Computed values

Compound & Case & Functional & Remark & Result \\
\hline
amorphous SiO2 with 4.1 Si-CH3 per nm² & surface O atom (bonded to 2 Si, and to Al of the adsorbate; 1.5 Å below the adsorbate-free surface's top heavy atom) beside intact adsorbed AlCl3, coverage 0.69 per nm² & r2SCAN on r2SCAN+rVV10 geometries & one small patch, and a learned potential made the glass & Bader charge of O (ground state) -1.66 e; Bader charge of O (with the core hole, counting its charge) -0.96 e \\
monoclinic hafnium dioxide & interstitial N next to interstitial H, net charge 0 e & DFT (r2SCAN) & - & Bader charge of O (one atom 4.3 Å from the defect's centre) -1.35 e; Bader charge of O (one atom 4.6 Å from the defect's centre) -1.35 e; Bader charge of O (one atom 5.3 Å from the defect's centre) -1.28 e \\